Calculated properties

At the MACE-MPA-0 (machine-learned potential) level, trigonal Ga3Sc2AlN6 in P31m shows an isotropic shear modulus μ (Hill approximation) of 67.51 GPa, a Hill-averaged Young's modulus of 175.2 GPa, a c11 of 244.8 GPa, a c12 of 111.9 GPa, a c13 of 86.37 GPa and a c33 of 241.2 GPa.